First-principles data

At the r2SCAN on r2SCAN+rVV10 geometries level, intact adsorbed imidazole on dehydrated a-SiO$_2$ (strained, exposed Si sites, 1.4 free OH nm⁻²) (areal coverage of 0.69 per square nanometer) (remark: one small patch, and a learned potential made the glass; the surface is metastable, as it has a lower form) shows a shift of the vacuum level by the adsorbate (relative to the adsorbate-free surface) of -1.60 eV.